Computed values

With HISS, we obtain for oxygen-vacancy–sulfur complex near the interface of an amorphous Al₂O₃ film on amorphous In₃GaZn₂O₈ (in the amorphous In₃GaZn₂O₈, 0.4 Å away from interface 1) (remark: one site in one model; a lower structure may be missing; includes a wider rearrangement of the stack; not checked against measurements) an energy gain on capture of a free S atom (positive if bound) without change of the charge state +2 of 2.20 eV.